compound; symmetry; system; theory; remark; result
β-Si3N4; -; P_Si-P_Si complex, total magnetization (μB): 1 for q = +1, 0 for q = 0, metastable minimum for q = +1; r²SCAN; "it has rearranged away from the named sites; one charge is never the lowest (negative U); such energies were too low in their lab check"; "vertical emission energy if radiative (electron capture at charge +1) 2.36 eV; vertical photoionization energy (hole release from charge +1) 2.63 eV"
m-HfO2; -; Sn_Hf-H_i complex, total magnetization (μB): 0 for q = -1, 1 for q = -2, metastable minimum for q = -2; DD-r²SCAN; "one charge is never the lowest (negative U); the pair isn't bound at some charges; the host also self-traps holes; such values missed their lab check"; vertical emission energy if radiative (hole capture at charge -2) 4.32 eV
cubic GaAs; -; Sn_As center, total spin moment of 1 μB in the 0 charge state and 0 μB in the -1 charge state; r²SCAN; "depends on the cell's size; such energies were too low in their lab check"; "vertical emission energy if radiative (electron capture at charge 0) 0.73 eV; vertical photoionization energy (electron release from charge -1) 0.87 eV; vertical emission energy if radiative (hole capture at charge -1) 0.09 eV; vertical photoionization energy (hole release from charge 0) 0.22 eV"
alpha-Al2O3; R-3c; Na on Al's site, net spin 3 μB at charge +1 and 2 μB at charge 0; r²SCAN; "the spin is unsure; such energies were too low in their lab check"; "vertical emission energy if radiative (electron capture at charge +1) 6.34 eV; vertical photoionization energy (hole release from charge +1) 0.82 eV"
wurtzite GaN; P63mc; B on Ga's site next to Li on Ga's site, net spin 1 μB at charge +1 and 0 μB at charge 0, in a metastable form at charge 0; r²SCAN; "the same atoms are lower as another defect; the spin is unsure; such energies were too low in their lab check"; "vertical emission energy if radiative (electron capture at charge +1) 0.37 eV; vertical photoionization energy (hole release from charge +1) 2.00 eV"
ordered Hf0.5Zr0.5O2; Pc; Cr_Hf center, total spin moment of 1 μB in the +1 charge state and 2 μB in the 0 charge state; HISS; such values missed their lab check; "vertical emission energy if radiative (electron capture at charge +1) 3.87 eV; vertical photoionization energy (electron release from charge 0) 6.49 eV"
zinc-blende Si0.5Ge0.5; -; C_Si-H_i complex, ordered compound, not a random alloy, M_tot(q = +1) = 0 μB, M_tot(q = 0) = 1 μB; HISS; "the same atoms are lower as another defect; such values missed their lab check"; "vertical emission energy if radiative (electron capture at charge +1) 0.97 eV; vertical photoionization energy (electron release from charge 0) 1.23 eV; vertical emission energy if radiative (hole capture at charge 0) 0.13 eV; vertical photoionization energy (hole release from charge +1) 0.38 eV"
4H-SiC; -; P_C-Sc_Si complex, on the quasi-cubic site of C and the quasi-cubic site of Si, net spin 1 μB at charge +1 and 0 μB at charge 0; HSE; such energies were too low in their lab check; "vertical emission energy if radiative (electron capture at charge +1) 2.43 eV; vertical photoionization energy (hole release from charge +1) 0.71 eV"
beta-Ga2O3; C2/m; P on O's site, on the O site with 4 Ga neighbours at a mean 2.01 Å, net spin 0 μB at charge +5 and 1 μB at charge +4; DD-r²SCAN; "it has rearranged away from the named sites; the same atoms are lower as another defect; one charge is never the lowest (negative U); an unsure charge correction; the host also self-traps holes; such values missed their lab check"; vertical emission energy if radiative (hole capture at charge +4) 1.05 eV
zircon-type HfSiO4; -; Sb_Hf center, total spin moment of 1 μB in the 0 charge state and 0 μB in the -1 charge state; HSE; "one charge is never the lowest (negative U); such energies were too low in their lab check"; "vertical emission energy if radiative (electron capture at charge 0) 2.87 eV; vertical photoionization energy (electron release from charge -1) 5.22 eV; vertical emission energy if radiative (hole capture at charge -1) 2.03 eV; vertical photoionization energy (hole release from charge 0) 4.37 eV"
wurtzite AlN; -; Si_Al-V_Al complex, total spin moment of 2 μB in the 0 charge state and 1 μB in the -1 charge state; HSE; such energies were too low in their lab check; "vertical emission energy if radiative (electron capture at charge 0) 2.92 eV; vertical photoionization energy (electron release from charge -1) 4.26 eV; vertical emission energy if radiative (hole capture at charge -1) 1.33 eV; vertical photoionization energy (hole release from charge 0) 2.68 eV"
tetragonal SrTiO3; -; Ru_Ti center, total spin moment of 2 μB in the +2 charge state and 3 μB in the +1 charge state; r²SCAN; "depends on the cell's size; may include a distortion of the host itself; such energies were too low in their lab check"; "vertical emission energy if radiative (electron capture at charge +2) 1.48 eV; vertical photoionization energy (hole release from charge +2) 0.82 eV"
A-La2O3; -; Bi_La center, total spin moment of 1 μB in the +1 charge state and 0 μB in the 0 charge state; HISS; "one charge is never the lowest (negative U); the host also self-traps holes; such values missed their lab check"; "vertical emission energy if radiative (hole capture at charge 0) 0.33 eV; vertical photoionization energy (hole release from charge +1) 2.37 eV"
monoclinic ZrO2; P21/c; interstitial Zr, net spin 1 μB at charge +3 and 0 μB at charge +2; DD-r²SCAN; "the host also self-traps holes; such values missed their lab check"; "vertical emission energy if radiative (hole capture at charge +2) 3.32 eV; vertical photoionization energy (hole release from charge +3) 4.88 eV"
rutile GeO2; P42/mnm; Mo_Ge center, total spin moment of 0 μB in the +2 charge state and 1 μB in the +1 charge state; DD-r²SCAN; such values missed their lab check; "vertical emission energy if radiative (electron capture at charge +2) 2.74 eV; vertical photoionization energy (electron release from charge +1) 4.79 eV; vertical emission energy if radiative (hole capture at charge +1) 0.20 eV; vertical photoionization energy (hole release from charge +2) 2.26 eV"
cubic diamond (C); -; Al_C-V_C complex, total spin moment of 2 μB in the -1 charge state and 1 μB in the -2 charge state; DD-r²SCAN; such values missed their lab check; "vertical emission energy if radiative (electron capture at charge -1) 2.51 eV; vertical photoionization energy (electron release from charge -2) 2.72 eV; vertical emission energy if radiative (hole capture at charge -2) 2.87 eV; vertical photoionization energy (hole release from charge -1) 3.07 eV"
cubic Y2O3; Ia-3; Sn_Y center, Y site type: 6 × O at mean 2.28 Å, spin polarization 1 μB at q = -2 and 0 μB at q = -3; HISS; "one charge is never the lowest (negative U); the host also self-traps holes; such values missed their lab check"; vertical emission energy if radiative (hole capture at charge -3) 5.04 eV
diamond cubic Si; Fd-3m; S on Si's site next to S on Si's site, net spin 0 μB at charge +2 and 1 μB at charge +1; HISS; such values missed their lab check; "vertical emission energy if radiative (electron capture at charge +2) 0.33 eV; vertical photoionization energy (electron release from charge +1) 0.37 eV; vertical emission energy if radiative (hole capture at charge +1) 1.05 eV; vertical photoionization energy (hole release from charge +2) 1.09 eV"
zinc-blende InP; F-43m; As_In center, total spin moment of 1 μB in the +1 charge state and 0 μB in the 0 charge state; HSE; such energies were too low in their lab check; "vertical emission energy if radiative (electron capture at charge +1) 0.25 eV; vertical photoionization energy (electron release from charge 0) 0.63 eV; vertical emission energy if radiative (hole capture at charge 0) 0.72 eV; vertical photoionization energy (hole release from charge +1) 1.10 eV"
anatase TiO2; -; Bi_Ti center, total spin moment of 1 μB in the 0 charge state and 0 μB in the -1 charge state; DD-r²SCAN; "one charge is never the lowest (negative U); the host also self-traps holes; such values missed their lab check"; "vertical emission energy if radiative (hole capture at charge -1) 1.63 eV; vertical photoionization energy (hole release from charge 0) 3.45 eV"
α-quartz SiO2; -; F_O-Sn_Si complex, total magnetization (μB): 0 for q = +1, 1 for q = 0, metastable minimum for q = +1; HSE; "it has rearranged away from the named sites; such energies were too low in their lab check"; "vertical emission energy if radiative (electron capture at charge +1) 2.01 eV; vertical photoionization energy (electron release from charge 0) 5.87 eV; vertical emission energy if radiative (hole capture at charge 0) 1.95 eV; vertical photoionization energy (hole release from charge +1) 5.81 eV"
cubic Sc2O3; Ia-3; V_Sc center, Sc site type: 6 × O at mean 2.12 Å, spin polarization 1 μB at q = -2 and 0 μB at q = -3; HSE; "one charge is never the lowest (negative U); such energies were too low in their lab check"; "vertical emission energy if radiative (electron capture at charge -2) 2.88 eV; vertical photoionization energy (electron release from charge -3) 5.25 eV; vertical emission energy if radiative (hole capture at charge -3) 0.46 eV; vertical photoionization energy (hole release from charge -2) 2.83 eV"
zinc-blende BN; -; Fe_B center, total magnetization (μB): 4 for q = +1, 5 for q = 0, metastable minimum for q = +1; HISS; "a lower electronic state was found; such values missed their lab check"; "vertical emission energy if radiative (electron capture at charge +1) 5.64 eV; vertical photoionization energy (electron release from charge 0) 6.55 eV; vertical emission energy if radiative (hole capture at charge 0) 0.10 eV; vertical photoionization energy (hole release from charge +1) 1.01 eV"
bixbyite In2O3; Ia-3; Sn on In's site next to a vacancy of In, on the In site with 6 O neighbours at a mean 2.18 Å and the In site with 6 O neighbours at a mean 2.19 Å, net spin 1 μB at charge -1 and 0 μB at charge -2, in a metastable form at charge -2; r²SCAN; "one charge is never the lowest (negative U); the host also self-traps holes; such energies were too low in their lab check"; vertical emission energy if radiative (hole capture at charge -2) 0.54 eV